AlAu4Cu2 in I4/mmm, tetragonal | r2SCAN | Cu 3d partial density of states at the Fermi level per eV per Cu atom 0.14 | Au 5d partial density of states at the Fermi level per eV per Au atom 0.094 | Al 3p partial density of states at the Fermi level per eV per Al atom 0.53
Au2MgCa8 in C2/m, monoclinic | r2SCAN | Ca 3d partial density of states at the Fermi level per eV per Ca atom 0.57 | Au 5d partial density of states at the Fermi level per eV per Au atom 0.032
Th2CH2 in P-3m1, trigonal | r2SCAN | Th 6d partial density of states at the Fermi level per eV per Th atom 0.33 | Th 5f partial density of states at the Fermi level per eV per Th atom 0.16 | C 2p partial density of states at the Fermi level per eV per C atom 0.078 | H 1s partial density of states at the Fermi level per eV per H atom 0.004
PtIrCaSi2 in I-4m2, tetragonal | r2SCAN | Ca 3d partial density of states at the Fermi level per eV per Ca atom 0.26 | Ir 5d partial density of states at the Fermi level per eV per Ir atom 0.44 | Pt 5d partial density of states at the Fermi level per eV per Pt atom 0.25 | Si 3p partial density of states at the Fermi level per eV per Si atom 0.23
Ga7Fe5La in Imm2, orthorhombic | r2SCAN | La 5d partial density of states at the Fermi level per eV per La atom 0.42 | La 4f partial density of states at the Fermi level per eV per La atom 0.080 | Fe 3d partial density of states at the Fermi level per eV per Fe atom 0.76 | Ga 4s partial density of states at the Fermi level per eV per Ga atom 0.033 | Ga 4p partial density of states at the Fermi level per eV per Ga atom 0.18
CuY4At5 in C2/m, monoclinic | r2SCAN+rVV10 | Y 4d partial density of states at the Fermi level per eV per Y atom 0.68 | Cu 3d partial density of states at the Fermi level per eV per Cu atom 0.20 | At 6p partial density of states at the Fermi level per eV per At atom 0.021
CoMgLa3 in Pm-3m, cubic | r2SCAN | La 5d partial density of states at the Fermi level per eV per La atom 1.35 | La 4f partial density of states at the Fermi level per eV per La atom 0.15 | Co 3d partial density of states at the Fermi level per eV per Co atom 0.30
Zn5Y6Si in Cmmm, orthorhombic | r2SCAN | Y 4d partial density of states at the Fermi level per eV per Y atom 1.28 | Zn 3d partial density of states at the Fermi level per eV per Zn atom 0.021 | Si 3p partial density of states at the Fermi level per eV per Si atom 0.20
PtIrMgB in Amm2, orthorhombic | r2SCAN | Ir 5d partial density of states at the Fermi level per eV per Ir atom 0.20 | Pt 5d partial density of states at the Fermi level per eV per Pt atom 0.19 | B 2p partial density of states at the Fermi level per eV per B atom 0.16
In5Pt2Mg4 in P2/m, monoclinic | r2SCAN | Pt 5d partial density of states at the Fermi level per eV per Pt atom 0.20 | In 5s partial density of states at the Fermi level per eV per In atom 0.081 | In 5p partial density of states at the Fermi level per eV per In atom 0.42
InIr3Ba3 in Cmcm, orthorhombic | r2SCAN | Ba 5d partial density of states at the Fermi level per eV per Ba atom 0.28 | Ir 5d partial density of states at the Fermi level per eV per Ir atom 0.70 | In 5s partial density of states at the Fermi level per eV per In atom 0.033 | In 5p partial density of states at the Fermi level per eV per In atom 0.28
Zr2Sc6La in P-6m2, hexagonal | r2SCAN | La 5d partial density of states at the Fermi level per eV per La atom 1.45 | La 4f partial density of states at the Fermi level per eV per La atom 0.22 | Sc 3d partial density of states at the Fermi level per eV per Sc atom 0.81 | Zr 4d partial density of states at the Fermi level per eV per Zr atom 1.13